amorphous Al2O3 with 7.2 OH per nm², bis(tert-butylimido)bis(dimethylamido)molybdenum adsorbed on a full inhibitor layer of (dimethylamino)trimethylsilane (bound by SiMe3(NMe2) + H* → SiC3H9* + C2H7N; 2.7 per nm²), less one molecule per cell,, 1.11 nm² cell, gas at 10 Pa / transition-state theory on ωB97M-V//r2SCAN+rVV10 (remark: not checked against measurements; crowded by its periodic images; one patch of a glass that a learned potential made; the slab has a lower form; with estimated vibrations) / log10 of the equilibrium fractional coverage by the intact molecule at 250 °C, ignoring reactions: -4.5
HfO$_2$(001) (monoclinic phase, bare surface), etch step *HfBr2 + HBr(g) → *HfBr2-Br + H (on 1 O) (HBr splitting its H-Br bond; once the site has reacted with 2 HBr), cell area 1.06 nm² / r2SCAN+rVV10 (remark: not checked against measurements; other bonds change too; the product isn't quite the equation's; the surface is metastable, as it has a lower form) / transition-state energy relative to the final state, E$_{TS}$ − E$_{FS}$: 1.11 eV
polar orthorhombic (Pca21) ZrO2 with Sc on 6.25% of the cation sites and compensating vacancies on 1.56% of the O sites, clamped to the polar phase's (111) plane at +1% biaxial strain, in its own lowest orientation, one quasi-random Zr30Sc2O63 cell / r2SCAN+rVV10 (remark: not checked against measurements) / relative energy with respect to the ferroelectric Pca2_1 film: 0.0 meV per formula unit
reaction of H$_3$PO$_4$ with Si(OSiH$_3$)$_2$F–OSiH$_3$ (model compound for SiO$_2$) that cleaves the Si–O linkage in aqueous solution, microsolvated by 3 extra waters, 1 mol/L etchant, associative route / ωB97M-V/C-PCM//B3LYP-D4 (remark: this method missed its lab check) / reactant-complex free energy at 25 °C, referenced to the free reactants: 32.0 kJ mol⁻¹ / Gibbs free energy change at 25 °C from the separated reactants to transition state 1 (Si-O bond-forming step): 52.6 kJ mol⁻¹ / relative Gibbs energy of intermediate 1 (adduct, 25 °C, separated reactants = 0): 45.5 kJ mol⁻¹ / G(INT2, adduct) − G(separated reactants) at 25 °C: 62.6 kJ mol⁻¹ / G(product complex) − G(separated reactants) at 25 °C: 36.7 kJ mol⁻¹
amorphous SiO$_2$ with 4.1 OH/nm², H2 adsorbed on a full inhibitor layer of HCOOH (bound by HCOOH + OH* → CHO2* + H2O; 4.1 per nm²), supercell area of 1.45 nm² / optB88-vdW//r2SCAN+rVV10 (remark: r2SCAN+rVV10 missed its lab check on layers' densities and losses; one patch of a glass that a learned potential made; the slab has a lower form) / energy of molecular adsorption, with negative values meaning bound: -0.13 eV
amorphous Si$_3$N$_4$ surface with 4.3 NH$_2$ nm⁻² and 4.3 NH nm⁻², hexamethyldisilazane adsorbed, surface cell area 1.16 nm², p = 10 Pa / transition-state theory on HSE06-D3(BJ)//r2SCAN+rVV10 (remark: not checked against measurements; one patch of a glass that a learned potential made; the slab has a lower form) / log10 of the equilibrium fractional coverage by the intact molecule at 250 °C, ignoring reactions: -5.6
splitting of chemisorbed AlH$_3$I into adsorbed AlH$_3$ and an iodine adatom on Al-terminated θ-CuAl$_2$(001) / harmonic transition-state theory on r2SCAN+rVV10//rev-vdW-DF2 (remark: the same calculation in rev-vdW-DF2 missed its lab check on barriers) / log10 of the rate constant of the forward reaction in s⁻¹ at 200 °C: 9.7 / log10 of the rate constant of the forward reaction in s⁻¹ at 300 °C: 10.2 / log10 of the rate constant of the forward reaction in s⁻¹ at 400 °C: 10.6 / log10 of the reverse rate constant in s⁻¹ at 300 °C, per site at unit coverages: 10.8
the reaction cyclo[C(CCH3)CCHCHCH]* → cyclo[C(CCH2)CCHCHCH]* + H* on Al/Ni-terminated NiAl(110) / r2SCAN+rVV10//rev-vdW-DF2 (remark: not checked against measurements) / ΔE$_r$ (each adsorbed species calculated separately): -0.07 eV
gas-phase reaction Pt(nacnac)2 → Pt(nacnac) + nacnac, nacnac: N,N'-dimethyl-2,4-pentanediiminato / a collision-limit estimate on r2SCAN-D4//PBE0-D3(BJ) (remark: not checked against measurements) / log10 of an upper bound on the high-pressure rate constant in s⁻¹ at 200 °C: -20.2 / log10 of an upper bound on the high-pressure rate constant in s⁻¹ at 300 °C: -12.5 / log10 of an upper bound on the high-pressure rate constant in s⁻¹ at 400 °C: -7.2
gas-phase dissociation SiMe2(NEtMe) → SiMe2 + NEtMe / ωB97M-V//ωB97X-D3(BJ) (remark: not checked against measurements) / BDE(0 K): 2.74 eV
a-InGaZnO (In:Ga:Zn = 1:2:1), In atom (bonded to 5 O; 2.60 Å from the defect) at interstitial H (charge -1; as H on metal; nearest metals In at 1.8 Å, In at 2.6 Å, In at 3.2 Å, In at 3.4 Å and Ga at 3.4 Å) / LAK on r2SCAN geometries (remark: such values missed their lab check, which had only other elements; a learned potential made the glass; usually not the lowest form at this charge) / C_Q (e²qQ/h) of ¹¹⁵In: 152 MHz
missing O atom with 2 H atoms added, near the boundary of amorphous HfO$_2$ on amorphous InGaZn$_4$O$_7$, 0.6 angstroms inside the InGaZn$_4$O$_7$ (amorphous) from interface 1 / r2SCAN (remark: one site in one model; the passivant doesn't stay bonded at the defect; this method missed its lab check) / O-H bond length, charge state +4: 0.971 Å / O-H stretch harmonic vibrational frequency in the +4 charge state: 3634 cm-1 / anharmonic O-H stretch LVM frequency, charge state +4: 3431 cm-1 / harmonic O-D stretch wavenumber at charge state +4: 2646 cm-1 / ν$_{anh}$(O-D), charge +4: 2538 cm-1